Calculated properties

We ran r2SCAN on Ru1 Zr2 (I4/mmm) and found that its formation energy per atom is -0.44 eV per atom.
We ran PBEsol on C3 Ca1 Zn1 (P6/mmm) and found that its formation energy per atom is -0.17 eV per atom.
When Cl6 Cs2 Pd1 (P-3m1) is calculated with r2SCAN+rVV10, the formation energy per atom is -1.49 eV per atom.
We ran r2SCAN+rVV10 on Cs3 F5 Pd1 (Cmcm) and found that its formation energy per atom is -2.49 eV per atom.
We ran r2SCAN on ZrNb2GeC2 (P63/mmc) and found that its formation energy per atom is -0.73 eV per atom.
We ran PBEsol on Rh2O3(II)-type Al2O3 and found that its formation energy per atom is -3.01 eV per atom. When Al2O3 (rhombohedral, R-3c) is measured, the formation enthalpy is -1675.7 kJ/mol (298 K).
When O2 S2 Sb2 Sr1 (C2/m) is calculated with r2SCAN+rVV10, the formation energy per atom is -1.41 eV per atom.
We ran r2SCAN on TiAuAl (P63/mmc) and found that its formation energy per atom is -0.56 eV per atom.
When O4 Pa1 Y1 (I41/amd) is calculated with r2SCAN, the formation energy per atom is -4.02 eV per atom.
We ran r2SCAN on Ge1 K2 Li2 Se4 (C222) and found that its formation energy per atom is -1.13 eV per atom.
We ran r2SCAN on Ca1 Cs2 Hf1 O4 (I-4) and found that its formation energy per atom is -2.75 eV per atom.
We ran r2SCAN+rVV10 on Ba1 I6 In4 (C2/m) and found that its formation energy per atom is -0.87 eV per atom.